DFT results

Task: estimate the SevenNet-0 (machine-learned potential) result for Ru₂CoCuAl₂ (space group P4/mmm).
Answer: elastic tensor component C44 95.81 GPa, polycrystalline Poisson's ratio ν (Hill average) 0.383, v_L (polycrystal) 5.937 km s⁻¹, transverse elastic wave velocity in the polycrystal 2.585 km s⁻¹ and Debye temperature derived from elastic moduli 369.7 K

Task: estimate the rev-vdW-DF2 result for WMo₃Se₈ (space group Pmm2).
Answer: volume 21 Å3/atom

Task: estimate the PBE result for K₄RuIrO₆ (space group C2).
Answer: density of states within about 0.4 eV of the Fermi energy 0.459 states/eV per atom, spin polarization ratio near the Fermi energy 2.69 % and largest local magnetic moment (spin contribution) 0.744 Bohr magnetons

Q: What does mBJ give for InGaAl₂O₆ (space group R3)?
A: The theoretical minimum direct band gap is 4.902 eV.

Q: What does HSE03 give for LiGePO₅ (space group Pnma)?
A: The theoretical bandgap is 5.4 eV.

Q: What does SCAN give for Ag₂CoAl (space group P3m1) (pressure: 2.5 GPa)?
A: The density of states within about 0.2 eV of the Fermi energy is 0.386 states/eV per atom, the average Fermi velocity is 5.863 10⁵ m/s, the spin polarization ratio near the Fermi energy is -14.76 % and the largest local magnetic moment (spin contribution) is 1.487 Bohr magnetons.

Q: What does PBE give for Ga₃Nb₃N₈ (space group Pm) (biaxially strained by -2% in the (100) plane)?
A: The total energy per atom referenced to zero strain is 6.369 meV/atom and the mean biaxial stress (tension positive) is -3.632 GPa.

Q: What does PET-OMat-S (machine-learned potential) give for HfCu3 (space group P63/mmc)?
A: The elastic tensor component C44 is 31.78 GPa, the polycrystalline Poisson's ratio ν (Hill average) is 0.404, the v_L (polycrystal) is 3.958 km s⁻¹, the transverse elastic wave velocity in the polycrystal is 1.591 km s⁻¹ and the Debye temperature derived from elastic moduli is 219.7 K.

Task: estimate the GW (G0W0@PBE) result for BAlN₂ (space group P3m1).
Answer: theoretical minimum direct band gap 6.624 eV

Task: estimate the SevenNet-0 (machine-learned potential) result for BaCoAgIn₂ (space group I4mm).
Answer: ΔH_f -0.1 eV per atom

Task: estimate the rigid-ion Morse (force field) result for TiSiO4 (space group P2) (+1.5% uniaxial strain along [001]) (remark: without LO-TO splitting).
Answer: maximum zone-center phonon frequency (no LO-TO splitting) 1027 cm-1

Q: What does PBEsol give for V2O5 (space group I4/mmm) (on the lattice of Ta2O5)?
A: The mean nearest-neighbour (NN) spacing is 1.900 Å and the ⟨d_NN⟩ (V site, 5-fold coordination) is 1.910 Å.